Calculated properties

formula; case; method; remark; result
O-precovered Mo(110) (θ = 0.5 ML, threefold hollows, 2×1 structure); "reaction Hf(NMe2)4 → C8H23HfN4* + H* (by C-H scission, on the surface's metal atoms; Hf(NMe2)4 = tetrakis(dimethylamido)hafnium) at a full inhibitor layer of butanethiol (bound by BuSH → C4H9S* + ½ H2; 5.0 per nm²), less one molecule per cell,, lateral cell area: 1.82 nm²"; r2SCAN+rVV10; "not checked against measurements; a product has no bond to the surface, and might desorb; the inhibitors move aside, over an unknown barrier; the reference layer relaxed to a lower form"; energy of the adsorbed products relative to the separated reactants 0.45 eV
amorphous HfO2 surface bearing 6.7 OH groups per nm²; "reaction [CH3S]* + HfCl4 → Cl* + [CH3S]HfCl3 at a full inhibitor layer of methanethiol (bound by MeSH + OH* → CH3S* + H2O; 3.3 per nm²), less one molecule per cell,, lateral cell area: 1.19 nm²"; HSE06-D3(BJ)//r2SCAN+rVV10; "not checked against measurements; in the adsorbed product the ligand only bridges to the surface; one patch of a glass that a learned potential made"; energy of the adsorbed products relative to the separated reactants -1.69 eV
bare W(110); "reaction Hf(NO3)4 → HfN4O12* (with its ring open) at a full inhibitor layer of aniline (bound by aniline → C6H6N* + ½ H2; 2.7 per nm²), less one molecule per cell,, 1.48 nm² cell"; rev-vdW-DF2//r2SCAN+rVV10; "not checked against measurements; other bonds change too"; energy of the adsorbed products relative to the separated reactants -8.98 eV
OH-terminated wz-CoO(0001), 5.7 bridge-bonded OH per nm², a model for cobalt's native oxide; "reaction C6H11O* + H2O → C6H12O + OH* at a full inhibitor layer of 3-hexyne (bound by hexyne + H* → C6H11*; 2.8 per nm²), lateral cell area: 1.40 nm²"; HSE06-D3(BJ)//r2SCAN+rVV10; r2SCAN+rVV10 missed its lab check on layers' densities and losses; "energy of the adsorbed products relative to the separated reactants 0.18 eV; overall reaction energy, separated reactants to separated products 0.66 eV; desorption energy E_des of the gas-phase product 0.48 eV"
bare β-Mo2N(001); "reaction SiMe3(NMe2) → C5H14NSi* + H* (by C-H scission, on the surface's metal atoms; SiMe3(NMe2) = (dimethylamino)trimethylsilane), 1.44 nm² cell"; r2SCAN+rVV10; "not checked against measurements; r2SCAN+rVV10's magnetism here may be an artefact; the slab has a lower form"; energy of the adsorbed products relative to the separated reactants -2.07 eV
amorphous TiO2 with 4.1 OH per nm², carrying the product of O-H* + MoO2(acac)2 → O-MoO2(acac)* + Hacac; reaction MoO2(acac)* + H2 → (MoO2(acac)·H2)* (with its H-H bond parted), 1.46 nm² cell; rev-vdW-DF2//r2SCAN+rVV10; "not checked against measurements; a structure isn't fully relaxed; one patch of a glass that a learned potential made; the precursor's own reaction is doubtful"; ΔE_r for forming the adsorbed products from the non-interacting reactants, with the surface annealed 0.28 eV
a-MoO3 surface (4.1 OH nm⁻²) representing the native oxide of molybdenum; "reaction O-H* + Ru(EtCp)2 → O-Ru(EtCp)* + EtCpH (Ru(EtCp)2 = bis(ethylcyclopentadienyl)ruthenium) at a full inhibitor layer of ethanol (bound by EtOH + OH* → C2H5O* + H2O; 3.4 per nm²), less one molecule per cell,, lateral cell area: 1.46 nm²"; rev-vdW-DF2//r2SCAN+rVV10; "not checked against measurements; a structure isn't fully relaxed; one patch of a glass that a learned potential made"; overall reaction energy, separated reactants to separated products 0.73 eV
amorphous SiO2 with 4.1 OH per nm²; "reaction O-[C3H9Si]* + Cu(hfac)2 → O-Cu(hfac)* + [C3H9Si]hfac (Cu(hfac)2 = bis(hexafluoroacetylacetonato)copper) at a full inhibitor layer of (dimethylamino)trimethylsilane (bound by SiMe3(NMe2) + H* → SiC3H9* + C2H7N; 2.8 per nm²), less one molecule per cell,, 1.45 nm² cell"; rev-vdW-DF2//r2SCAN+rVV10; "not checked against measurements; one patch of a glass that a learned potential made; the slab has a lower form"; "energy of the adsorbed products relative to the separated reactants 1.13 eV; overall reaction energy, separated reactants to separated products 1.31 eV"
hydroxylated monoclinic ZrO2 (-111) surface with a bridging OH density of 4.5 nm⁻²; "reaction O-H* + Zr(NMe2)4 → O-Zr(NMe2)3* + HNMe2 (Zr(NMe2)4 = tetrakis(dimethylamido)zirconium) at a full inhibitor layer of butanethiol (bound by BuSH + OH* → C4H9S* + H2O; 3.0 per nm²), less one molecule per cell,, lateral cell area: 1.33 nm²"; optB88-vdW//r2SCAN+rVV10; "not checked against measurements; other bonds change too"; "energy of the adsorbed products relative to the separated reactants -1.54 eV; overall reaction energy, separated reactants to separated products -0.90 eV"
Ru(0001) (clean surface); "reaction RuO4 → RuO4* (between the inhibitors) at a full inhibitor layer of 1-hexyne (bound by BuCCH → C6H9* + ½ H2; 6.3 per nm²), less one molecule per cell,, lateral cell area: 1.57 nm²"; rev-vdW-DF2//r2SCAN+rVV10; not checked against measurements; energy of the adsorbed products relative to the separated reactants -1.65 eV
O-terminated TiN(111) with 1 ML O on the sites of the next N layer and H on 1/3 of the O atoms; "reaction Mo(PhEt)2 → MoC8H10(H)* + C8H10* (addition of the surface's O-H to its PhEt ligand and its Mo, with what it took from the surface in brackets, in which further bonds part too; Mo(PhEt)2 = bis(ethylbenzene)molybdenum), lateral cell area: 1.62 nm²"; optB88-vdW//r2SCAN+rVV10; not checked against measurements; ΔE_r for forming the adsorbed products from the non-interacting reactants, with the surface annealed -1.73 eV
bare NiSi(010), in the setting Pnma, whose b is the shortest axis; "reaction [C4H9S]* + Hf(NMe2)4 → NMe2* + [C4H9S]Hf(NMe2)3 (Hf(NMe2)4 = tetrakis(dimethylamido)hafnium) at a full inhibitor layer of butanethiol (bound by BuSH → C4H9S* + H*; 4.4 per nm²), less one molecule per cell,, 1.13 nm² cell"; r2SCAN+rVV10; "not checked against measurements; other bonds change too; the reference layer relaxed to a lower form; the slab has a lower form"; "energy of the adsorbed products relative to the separated reactants -0.90 eV; overall reaction energy, separated reactants to separated products 0.20 eV"